Relaxed structures from a DFT study of the reaction C3H7* → H* + C3H6(g) (β-hydride elimination; the group's β H atom goes to a surface Ge atom that is two bonds from its site) at the two atoms of one dimer (Ge-C3H7 and Ge-H) on otherwise clean Si(001)-2×1, with its top layer of Ge

They can include metastable forms, forms that only their symmetry keeps from distorting, and reference structures, such as a clean host or a free molecule. Many lattices were held, and may come from another functional. Learned potentials proposed many of the starting structures, and made any amorphous part.

A slab (3 C, 16 Ge, 40 H and 96 Si atoms), relaxed in r2SCAN+rVV10 with the first 64 atoms held:
155
Lattice="15.3748 0 0 0 15.3748 0 0 0 25" pbc="T T F"
H 1.922 0.789 6
H 5.766 0.789 6
H 9.609 0.789 6
H 13.453 0.789 6
H 1.922 3.055 6
H 5.766 3.055 6
H 9.609 3.055 6
H 13.453 3.055 6
H 1.922 4.633 6
H 5.766 4.633 6
H 9.609 4.633 6
H 13.453 4.633 6
H 1.922 6.899 6
H 5.766 6.899 6
H 9.609 6.899 6
H 13.453 6.899 6
H 1.922 8.476 6
H 5.766 8.476 6
H 9.609 8.476 6
H 13.453 8.476 6
H 1.922 10.742 6
H 5.766 10.742 6
H 9.609 10.742 6
H 13.453 10.742 6
H 1.922 12.32 6
H 5.766 12.32 6
H 9.609 12.32 6
H 13.453 12.32 6
H 1.922 14.586 6
H 5.766 14.586 6
H 9.609 14.586 6
H 13.453 14.586 6
Si 1.922 1.922 6.968
Si 5.766 1.922 6.968
Si 9.609 1.922 6.968
Si 13.453 1.922 6.968
Si 1.922 5.766 6.968
Si 5.766 5.766 6.968
Si 9.609 5.766 6.968
Si 13.453 5.766 6.968
Si 1.922 9.609 6.968
Si 5.766 9.609 6.968
Si 9.609 9.609 6.968
Si 13.453 9.609 6.968
Si 1.922 13.453 6.968
Si 5.766 13.453 6.968
Si 9.609 13.453 6.968
Si 13.453 13.453 6.968
Si 0 1.922 8.327
Si 3.844 1.922 8.327
Si 7.687 1.922 8.327
Si 11.531 1.922 8.327
Si 0 5.766 8.327
Si 3.844 5.766 8.327
Si 7.687 5.766 8.327
Si 11.531 5.766 8.327
Si 0 9.609 8.327
Si 3.844 9.609 8.327
Si 7.687 9.609 8.327
Si 11.531 9.609 8.327
Si 0 13.453 8.327
Si 3.844 13.453 8.327
Si 7.687 13.453 8.327
Si 11.531 13.453 8.327
Si 3.895 0 9.681
Si 7.677 0 9.684
Si 11.58 0 9.684
Si 15.358 0 9.684
Si 3.863 3.845 9.684
Si 7.637 3.843 9.684
Si 11.542 3.841 9.677
Si 15.329 3.842 9.678
Si 3.897 7.687 9.686
Si 7.665 7.687 9.68
Si 11.571 7.687 9.681
Si 15.361 7.687 9.684
Si 3.863 11.53 9.684
Si 7.637 11.532 9.684
Si 11.542 11.534 9.677
Si 15.328 11.533 9.678
Si 1.944 0.001 10.957
Si 9.634 0 10.969
Si 1.902 3.845 10.956
Si 9.59 3.845 10.959
Si 1.946 7.687 10.963
Si 9.621 7.687 10.957
Si 1.901 11.53 10.956
Si 9.59 11.529 10.959
Si 5.79 -0.001 11.114
Si 13.472 0.001 11.122
Si 13.429 3.833 11.099
Si 5.744 3.854 11.125
Si 5.788 7.687 11.127
Si 13.467 7.687 11.109
Si 5.745 11.521 11.125
Si 13.429 11.543 11.099
Si 1.921 1.924 12.29
Si 9.603 1.927 12.3
Si 1.922 5.764 12.297
Si 9.566 5.763 12.281
Si 1.921 9.611 12.296
Si 9.567 9.61 12.28
Si 9.604 13.448 12.3
Si 1.92 13.453 12.289
Si 5.763 1.922 12.507
Si 13.447 1.925 12.515
Si 5.782 5.77 12.534
Si 13.46 5.751 12.484
Si 5.782 9.605 12.533
Si 13.459 9.624 12.484
Si 5.763 13.452 12.508
Si 13.447 13.45 12.515
Si 11.45 5.786 13.724
Si 11.45 9.588 13.723
Si 3.769 1.797 13.783
Si 11.451 1.793 13.798
Si 7.752 2.046 13.79
Si 0.073 2.051 13.782
Si 0.063 5.62 13.775
Si 7.787 5.697 13.808
Si 3.77 5.897 13.791
Si 3.77 9.479 13.789
Si 7.787 9.674 13.807
Si 0.062 9.751 13.774
Si 0.073 13.323 13.782
Si 7.753 13.324 13.791
Si 3.767 13.581 13.781
Si 11.451 13.583 13.798
Ge 0.937 0 14.59
Ge 2.911 3.847 14.6
Ge 10.519 3.8 14.634
Ge 0.886 7.686 14.567
Ge 2.908 11.53 14.595
Ge 10.52 11.575 14.633
Ge 8.619 15.373 14.597
Ge 8.329 7.686 15.035
Ge 10.813 7.687 15.007
Ge 3.318 0.001 15.393
Ge 11.003 0 15.401
Ge 0.522 3.84 15.399
Ge 8.138 3.853 15.397
Ge 3.246 7.689 15.385
Ge 0.521 11.533 15.397
Ge 8.141 11.517 15.396
H 11.435 7.688 16.415
H 5.9 8.608 16.646
H 5.865 6.855 16.665
C 7.825 7.695 16.944
C 6.321 7.728 17.152
H 8.27 6.803 17.399
H 8.306 8.571 17.396
C 5.929 7.752 18.624
H 4.842 7.775 18.742
H 6.307 6.866 19.143
H 6.343 8.633 19.123

A slab (3 C, 16 Ge, 40 H and 96 Si atoms), relaxed in r2SCAN+rVV10 with the first 64 atoms held:
155
Lattice="15.3748 0 0 0 15.3748 0 0 0 25" pbc="T T F"
H 1.922 0.789 6
H 5.766 0.789 6
H 9.609 0.789 6
H 13.453 0.789 6
H 1.922 3.055 6
H 5.766 3.055 6
H 9.609 3.055 6
H 13.453 3.055 6
H 1.922 4.633 6
H 5.766 4.633 6
H 9.609 4.633 6
H 13.453 4.633 6
H 1.922 6.899 6
H 5.766 6.899 6
H 9.609 6.899 6
H 13.453 6.899 6
H 1.922 8.476 6
H 5.766 8.476 6
H 9.609 8.476 6
H 13.453 8.476 6
H 1.922 10.742 6
H 5.766 10.742 6
H 9.609 10.742 6
H 13.453 10.742 6
H 1.922 12.32 6
H 5.766 12.32 6
H 9.609 12.32 6
H 13.453 12.32 6
H 1.922 14.586 6
H 5.766 14.586 6
H 9.609 14.586 6
H 13.453 14.586 6
Si 1.922 1.922 6.968
Si 5.766 1.922 6.968
Si 9.609 1.922 6.968
Si 13.453 1.922 6.968
Si 1.922 5.766 6.968
Si 5.766 5.766 6.968
Si 9.609 5.766 6.968
Si 13.453 5.766 6.968
Si 1.922 9.609 6.968
Si 5.766 9.609 6.968
Si 9.609 9.609 6.968
Si 13.453 9.609 6.968
Si 1.922 13.453 6.968
Si 5.766 13.453 6.968
Si 9.609 13.453 6.968
Si 13.453 13.453 6.968
Si 0 1.922 8.327
Si 3.844 1.922 8.327
Si 7.687 1.922 8.327
Si 11.531 1.922 8.327
Si 0 5.766 8.327
Si 3.844 5.766 8.327
Si 7.687 5.766 8.327
Si 11.531 5.766 8.327
Si 0 9.609 8.327
Si 3.844 9.609 8.327
Si 7.687 9.609 8.327
Si 11.531 9.609 8.327
Si 0 13.453 8.327
Si 3.844 13.453 8.327
Si 7.687 13.453 8.327
Si 11.531 13.453 8.327
Si 3.86 0 9.685
Si 7.637 0 9.684
Si 11.543 0 9.684
Si 15.325 0 9.683
Si 3.892 3.842 9.68
Si 7.673 3.841 9.679
Si 11.58 3.843 9.683
Si 15.356 3.844 9.682
Si 3.858 7.687 9.683
Si 7.645 7.687 9.68
Si 11.553 7.687 9.679
Si 15.321 7.688 9.683
Si 3.891 11.532 9.68
Si 7.674 11.533 9.679
Si 11.579 11.532 9.683
Si 15.355 11.531 9.683
Si 1.9 0.001 10.961
Si 9.584 -0.001 10.966
Si 1.942 3.843 10.955
Si 9.627 3.845 10.957
Si 1.898 7.687 10.958
Si 9.596 7.687 10.953
Si 1.941 11.532 10.955
Si 9.627 11.53 10.96
Si 5.745 0 11.121
Si 13.43 -0.001 11.116
Si 5.788 3.838 11.108
Si 13.474 3.848 11.119
Si 5.75 7.687 11.11
Si 13.43 7.687 11.123
Si 5.788 11.536 11.108
Si 13.472 11.526 11.12
Si 1.926 1.925 12.293
Si 9.616 1.925 12.296
Si 1.92 5.764 12.289
Si 9.651 5.764 12.275
Si 1.92 9.612 12.289
Si 9.648 9.609 12.278
Si 9.613 13.45 12.301
Si 1.924 13.452 12.291
Si 5.77 1.925 12.516
Si 13.456 1.921 12.508
Si 5.758 5.761 12.496
Si 13.438 5.764 12.522
Si 5.757 9.613 12.497
Si 13.437 9.61 12.523
Si 5.77 13.45 12.514
Si 13.455 13.452 12.509
Si 7.778 5.806 13.729
Si 7.775 9.571 13.734
Si 0.077 1.795 13.784
Si 7.769 1.791 13.792
Si 11.464 2.046 13.787
Si 3.773 2.056 13.788
Si 3.767 5.638 13.778
Si 11.436 5.687 13.793
Si 0.071 5.893 13.78
Si 0.07 9.481 13.781
Si 3.766 9.74 13.778
Si 11.434 9.686 13.794
Si 3.772 13.325 13.784
Si 11.464 13.326 13.792
Si 0.077 13.578 13.784
Si 7.764 13.584 13.798
Ge 2.909 0.003 14.594
Ge 10.599 -0.001 14.598
Ge 0.937 3.846 14.597
Ge 8.694 3.806 14.617
Ge 2.905 7.689 14.591
Ge 0.94 11.527 14.596
Ge 8.694 11.572 14.622
Ge 10.921 7.687 14.997
Ge 8.429 7.687 15.06
Ge 0.527 -0.001 15.396
Ge 8.214 0.003 15.4
Ge 3.325 3.852 15.401
Ge 11.069 3.856 15.389
Ge 0.524 7.687 15.392
Ge 3.327 11.531 15.4
Ge 11.072 11.515 15.394
H 5.729 6.736 16.083
H 5.679 8.491 16.083
H 11.44 7.687 16.448
C 6.012 7.623 16.67
C 7.527 7.666 16.821
H 7.898 6.792 17.368
H 7.849 8.56 17.367
H 4.191 7.563 17.858
C 5.275 7.599 18.004
H 5.56 6.723 18.594
H 5.504 8.491 18.594

A slab (3 C, 16 Ge, 40 H and 96 Si atoms), relaxed in r2SCAN+rVV10 with the first 64 atoms held:
155
Lattice="15.3748 0 0 0 15.3748 0 0 0 25" pbc="T T F"
H 1.922 0.789 6
H 5.766 0.789 6
H 9.609 0.789 6
H 13.453 0.789 6
H 1.922 3.055 6
H 5.766 3.055 6
H 9.609 3.055 6
H 13.453 3.055 6
H 1.922 4.633 6
H 5.766 4.633 6
H 9.609 4.633 6
H 13.453 4.633 6
H 1.922 6.899 6
H 5.766 6.899 6
H 9.609 6.899 6
H 13.453 6.899 6
H 1.922 8.476 6
H 5.766 8.476 6
H 9.609 8.476 6
H 13.453 8.476 6
H 1.922 10.742 6
H 5.766 10.742 6
H 9.609 10.742 6
H 13.453 10.742 6
H 1.922 12.32 6
H 5.766 12.32 6
H 9.609 12.32 6
H 13.453 12.32 6
H 1.922 14.586 6
H 5.766 14.586 6
H 9.609 14.586 6
H 13.453 14.586 6
Si 1.922 1.922 6.968
Si 5.766 1.922 6.968
Si 9.609 1.922 6.968
Si 13.453 1.922 6.968
Si 1.922 5.766 6.968
Si 5.766 5.766 6.968
Si 9.609 5.766 6.968
Si 13.453 5.766 6.968
Si 1.922 9.609 6.968
Si 5.766 9.609 6.968
Si 9.609 9.609 6.968
Si 13.453 9.609 6.968
Si 1.922 13.453 6.968
Si 5.766 13.453 6.968
Si 9.609 13.453 6.968
Si 13.453 13.453 6.968
Si 0 1.922 8.327
Si 3.844 1.922 8.327
Si 7.687 1.922 8.327
Si 11.531 1.922 8.327
Si 0 5.766 8.327
Si 3.844 5.766 8.327
Si 7.687 5.766 8.327
Si 11.531 5.766 8.327
Si 0 9.609 8.327
Si 3.844 9.609 8.327
Si 7.687 9.609 8.327
Si 11.531 9.609 8.327
Si 0 13.453 8.327
Si 3.844 13.453 8.327
Si 7.687 13.453 8.327
Si 11.531 13.453 8.327
Si 3.861 0 9.685
Si 7.638 0 9.685
Si 11.54 0 9.686
Si 15.323 0 9.681
Si 3.892 3.843 9.68
Si 7.672 3.842 9.677
Si 11.578 3.843 9.682
Si 15.355 3.845 9.682
Si 3.861 7.687 9.683
Si 7.647 7.688 9.681
Si 11.555 7.687 9.676
Si 15.324 7.687 9.683
Si 3.892 11.532 9.68
Si 7.675 11.533 9.679
Si 11.581 11.532 9.684
Si 15.357 11.53 9.684
Si 1.899 0 10.957
Si 9.582 -0.001 10.971
Si 1.942 3.844 10.955
Si 9.625 3.841 10.956
Si 1.902 7.688 10.958
Si 9.601 7.687 10.951
Si 1.944 11.532 10.957
Si 9.629 11.53 10.96
Si 5.746 0.001 11.122
Si 13.428 0.001 11.114
Si 5.789 3.838 11.108
Si 13.472 3.848 11.119
Si 5.752 7.689 11.111
Si 13.433 7.687 11.12
Si 5.789 11.539 11.107
Si 13.474 11.525 11.122
Si 1.923 1.923 12.29
Si 9.614 1.925 12.303
Si 1.923 5.765 12.29
Si 9.654 5.762 12.269
Si 1.924 9.61 12.292
Si 9.657 9.608 12.276
Si 9.612 13.447 12.304
Si 1.924 13.453 12.292
Si 5.771 1.926 12.516
Si 13.454 1.922 12.508
Si 5.76 5.762 12.496
Si 13.44 5.765 12.518
Si 5.758 9.618 12.497
Si 13.439 9.607 12.523
Si 5.771 13.451 12.516
Si 13.455 13.454 12.506
Si 7.784 5.803 13.723
Si 7.782 9.576 13.722
Si 0.075 1.793 13.782
Si 7.765 1.795 13.801
Si 11.464 2.046 13.791
Si 3.77 2.053 13.783
Si 3.771 5.635 13.783
Si 11.437 5.685 13.787
Si 0.071 5.892 13.777
Si 0.072 9.48 13.778
Si 3.772 9.744 13.787
Si 11.438 9.686 13.799
Si 3.772 13.326 13.783
Si 11.467 13.329 13.789
Si 0.075 13.58 13.781
Si 7.763 13.584 13.804
Ge 2.909 0.002 14.592
Ge 10.599 -0.001 14.599
Ge 0.935 3.844 14.593
Ge 8.698 3.806 14.625
Ge 2.91 7.689 14.589
Ge 0.932 11.529 14.593
Ge 8.693 11.571 14.626
Ge 10.915 7.681 14.992
Ge 8.416 7.689 15.052
Ge 0.527 -0.001 15.393
Ge 8.216 0.003 15.405
Ge 3.319 3.842 15.397
Ge 11.077 3.86 15.391
Ge 0.529 7.686 15.386
Ge 3.317 11.537 15.398
Ge 11.076 11.522 15.395
H 11.435 7.665 16.442
H 6.442 7.388 16.559
C 7.472 7.673 16.799
H 7.128 9.799 16.933
H 9.615 9.484 17.242
H 7.911 6.859 17.386
C 7.519 8.988 17.566
C 8.91 9.344 18.068
H 6.83 8.923 18.417
H 8.903 10.269 18.649
H 9.31 8.548 18.704

A slab (3 C, 16 Ge, 40 H and 96 Si atoms), relaxed in r2SCAN+rVV10 with the first 64 atoms held:
155
Lattice="15.3748 0 0 0 15.3748 0 0 0 25" pbc="T T F"
H 1.922 0.789 6
H 5.766 0.789 6
H 9.609 0.789 6
H 13.453 0.789 6
H 1.922 3.055 6
H 5.766 3.055 6
H 9.609 3.055 6
H 13.453 3.055 6
H 1.922 4.633 6
H 5.766 4.633 6
H 9.609 4.633 6
H 13.453 4.633 6
H 1.922 6.899 6
H 5.766 6.899 6
H 9.609 6.899 6
H 13.453 6.899 6
H 1.922 8.476 6
H 5.766 8.476 6
H 9.609 8.476 6
H 13.453 8.476 6
H 1.922 10.742 6
H 5.766 10.742 6
H 9.609 10.742 6
H 13.453 10.742 6
H 1.922 12.32 6
H 5.766 12.32 6
H 9.609 12.32 6
H 13.453 12.32 6
H 1.922 14.586 6
H 5.766 14.586 6
H 9.609 14.586 6
H 13.453 14.586 6
Si 1.922 1.922 6.968
Si 5.766 1.922 6.968
Si 9.609 1.922 6.968
Si 13.453 1.922 6.968
Si 1.922 5.766 6.968
Si 5.766 5.766 6.968
Si 9.609 5.766 6.968
Si 13.453 5.766 6.968
Si 1.922 9.609 6.968
Si 5.766 9.609 6.968
Si 9.609 9.609 6.968
Si 13.453 9.609 6.968
Si 1.922 13.453 6.968
Si 5.766 13.453 6.968
Si 9.609 13.453 6.968
Si 13.453 13.453 6.968
Si 0 1.922 8.327
Si 3.844 1.922 8.327
Si 7.687 1.922 8.327
Si 11.531 1.922 8.327
Si 0 5.766 8.327
Si 3.844 5.766 8.327
Si 7.687 5.766 8.327
Si 11.531 5.766 8.327
Si 0 9.609 8.327
Si 3.844 9.609 8.327
Si 7.687 9.609 8.327
Si 11.531 9.609 8.327
Si 0 13.453 8.327
Si 3.844 13.453 8.327
Si 7.687 13.453 8.327
Si 11.531 13.453 8.327
Si 3.863 -0.001 9.687
Si 7.642 0 9.688
Si 11.541 0.004 9.685
Si 15.32 -0.001 9.684
Si 3.886 3.841 9.676
Si 7.669 3.842 9.675
Si 11.579 3.843 9.68
Si 15.354 3.843 9.68
Si 3.861 7.688 9.682
Si 7.653 7.688 9.682
Si 11.558 7.687 9.674
Si 15.324 7.688 9.684
Si 3.893 11.532 9.68
Si 7.673 11.532 9.681
Si 11.576 11.53 9.686
Si 15.356 11.531 9.684
Si 1.939 3.841 10.955
Si 9.622 3.837 10.951
Si 1.902 7.687 10.958
Si 9.609 7.709 10.954
Si 1.944 11.531 10.956
Si 9.624 11.541 10.966
Si 1.899 15.371 10.958
Si 9.59 15.37 10.974
Si 5.783 3.826 11.101
Si 13.472 3.84 11.116
Si 5.755 7.693 11.106
Si 13.431 7.691 11.122
Si 5.786 11.541 11.112
Si 13.472 11.53 11.119
Si 5.749 15.363 11.125
Si 13.425 15.368 11.119
Si 1.921 1.92 12.29
Si 9.614 1.93 12.306
Si 1.92 5.762 12.288
Si 9.668 5.772 12.251
Si 1.921 9.61 12.292
Si 9.647 9.618 12.291
Si 1.924 13.45 12.296
Si 9.602 13.457 12.305
Si 5.765 1.917 12.514
Si 13.449 1.917 12.511
Si 5.73 5.757 12.474
Si 13.448 5.759 12.508
Si 5.76 9.612 12.5
Si 13.431 9.614 12.521
Si 5.793 13.447 12.533
Si 13.436 13.448 12.517
Si 7.765 5.714 13.672
Si 7.784 9.696 13.727
Si 0.072 1.789 13.782
Si 7.754 1.755 13.802
Si 3.766 2.046 13.782
Si 11.459 2.029 13.798
Si 3.761 5.631 13.788
Si 11.447 5.657 13.779
Si 0.071 5.887 13.777
Si 0.066 9.483 13.776
Si 3.772 9.743 13.787
Si 11.436 9.746 13.803
Si 3.781 13.32 13.782
Si 11.446 13.297 13.802
Si 7.805 13.51 13.793
Si 0.068 13.575 13.779
Ge 8.707 3.747 14.625
Ge 0.933 3.838 14.595
Ge 2.904 7.691 14.588
Ge 0.931 11.529 14.597
Ge 10.581 15.35 14.593
Ge 2.908 15.367 14.591
Ge 8.514 7.683 14.799
Ge 11.009 7.689 14.95
Ge 8.464 11.578 15.033
Ge 3.319 3.834 15.4
Ge 11.082 3.849 15.398
Ge 0.523 7.686 15.382
Ge 3.318 11.534 15.399
Ge 11.008 11.526 15.433
Ge 8.203 15.33 15.377
Ge 0.526 15.368 15.39
H 11.388 7.653 16.444
H 7.699 11.535 16.381
H 6.577 6.718 16.496
H 6.927 9.113 16.811
C 7.528 7.088 16.866
C 7.712 8.419 17.112
H 8.242 6.353 17.23
H 9.398 9.744 17.215
C 8.873 8.996 17.824
H 9.583 8.234 18.145
H 8.5 9.543 18.698
